DFT results

Calculations on a Be interstitial defect in K$_{3}$DyAs$_{2}$S$_{8}$ (C2/c, no. 15) with the study of a defect in DD-RSH-CAM (with r²SCAN+rVV10's lattice and size correction) (remark: 4f levels left out) yield an E$_{C}$ − E$_{D}$ (DD-RSH-CAM) of 1.83 eV, a DD-RSH-CAM acceptor transition level of the defect relative to the valence band maximum of 2.68 eV and a DD-RSH-CAM depth of the defect's deepest level from the nearer band edge of 1.83 eV.

With r²SCAN, we obtain for SrHf15Ge16 (Cm) (no spin) a calculated density of 10.94 g/cm³, a cohesive energy of 5.61 eV per atom and a DOS(E$_{F}$) of 0.311 per eV per atom.

With r²SCAN, we obtain for orthopyroxene MgGeO$_{3}$(0 2 1) surface an ionization potential of 7.3 eV.

With r²SCAN, we obtain for the (001) surface of MgZr3Os2 (P4/mmm) (remark: on the Zr side of (001), nearest to Zr) an E$_{a}$(H$_{2}$(g) dissociative adsorption, r2SCAN) of 0.044 eV and an E$_{TS}$ for H$_{2}$ dissociation in r2SCAN of 0.04 eV.

With r²SCAN+rVV10, we obtain for HfSe$_{2}$Br$_{2}$(1 0 1) surface (C2/m, no. 12) a surface formation energy of 0.2 J m⁻².

Calculations on the cesium silver tantalum oxide CsAg$_{3}$Ta$_{12}$O$_{32}$ (P222, no. 16) with HSE06 yield an enthalpy of formation of -2.6 eV per atom.

Calculations on the magnesium vanadium oxide Mg$_{2}$V$_{4}$O$_{9}$ (Cc, no. 9) with r²SCAN+U yield a magnetic moment per atom of 0.4 μB per atom.

Calculations on interstitial F in CdI2-type SiS2 (P-3m1) with the study of a defect (r²SCAN+rVV10, against HSE06's band edges) yield a mid-gap defect formation energy in the most favourable chemical-potential limit of 2.05 eV and an interstitial formation energy at mid-gap (elemental reference) of -1.71 eV.

With r²SCAN, we obtain for the Ba-Pt-Zn compound BaPtZn (Pnma, no. 62) a calculated density of 8.63 g/cm³, a signed distance to the hull of all other phases (positive above) of 51 meV/atom, a cohesive energy of 3.75 eV per atom and a DOS(E$_{F}$) of 0.32 per eV per atom.

With r²SCAN, we obtain for Sr2Ag16Hg (R3m) a B$_{0}$ of 77 GPa.

With the study of a defect (r²SCAN, against HSE06's band edges), we obtain for a Hg substitutional on Al in copper aluminum telluride CuAlTe$_{2}$ (I$\bar{4}$2d, no. 122) a mid-gap defect formation energy in the most favourable chemical-potential limit of -0.30 eV.

With r²SCAN, we obtain for Ca3Nb4O12F2 (R-3m) a magnetic moment per atom of 0.0 μB per atom.